First-principles data

Calculations on PbNd3Sn3TaO14 (P3121) (temperature: 300) with r2SCAN yield a lattice thermal conductivity along c at 300 K by the Boltzmann equation in r2SCAN of 1.49 W/(m K). With r²SCAN+rVV10, we obtain for MgSnN2 (magnesium tin nitride) (P-4m2, no. 115) (temperature: 300) a lattice thermal conductivity along c at 300 K by the Boltzmann equation in r2SCAN of 56.24 W/(m K) and a rise in the lattice thermal conductivity in r2SCAN with dispersion forces at 300 K with one isotope of each element of 24.8 %.